DFT results

When the (100) facet of magnesium thiogallate [C2/c] (terminated by S over half a plane of S, S, Ga, 2 Ga, half a plane of S and 2 S) is calculated with DFT-r2SCAN, the surface energy is 0.30 J/m2. We ran DFT-r2SCAN on the (21-30) facet of beta-copper thiocyanate [P6_3mc] (terminated by CuSCN over CuSCN) and found that its surface energy is 0.13 J/m2. We ran DFT-r2SCAN on the (103) facet of manganese palladium phosphide (MnPd7P2) [I4/mmm] (terminated by half a plane of Pd over Pd and Pd) and found that its surface energy is 1.31 J/m2. We ran DFT-r2SCAN on the (001) surface of FeB-type LaSi [Pnma] (ending in LaSi over LaSi) and found that its surface energy is 0.94 J/m2. When the (100) facet of Rb4P2S6·6H2O [P2_1/c] (terminated by half a plane of H over H, O, H, O, H, half a plane of H and Rb) is calculated with DFT-r2SCAN, the surface energy is 0.20 J/m2. When the (110) facet of Gd2Au2Sn intermetallic [P4/mbm] (terminated by half a plane of Sn over Gd) is calculated with DFT-r2SCAN, the surface energy is 1.13 J/m2. When the (130) facet of calcium vanadium oxide (CaV2O4) [C222_1] (terminated by CaO over 2 O) is calculated with r2SCAN+U, the surface energy is 1.11 J/m2. We ran DFT-r2SCAN on the (130) surface of W2MoCoB3 [Cmcm] (ending in 2 B over W2B) and found that its surface energy is 3.15 J/m2. We ran DFT-r2SCAN on the (001) facet of Rb3NpO4(OH)2·H2O [P2_1/c] (terminated by Rb over O) and found that its surface energy is 0.32 J/m2. We ran DFT-r2SCAN on the (011) facet of molybdenum manganese boride (MoMn2B4) [Immm] (terminated by half a plane of Mo over Mn) and found that its surface energy is 2.87 J/m2. We ran DFT-r2SCAN on the (10-12) facet of chromium dinitride [P6_3/mmc] (terminated by CrN2 over CrN2) and found that its surface energy is 2.67 J/m2. We ran DFT-r2SCAN on the (100) surface of PrNi2In [Pmma] (ending in half a plane of Ni over PrNiIn) and found that its surface energy is 1.33 J/m2.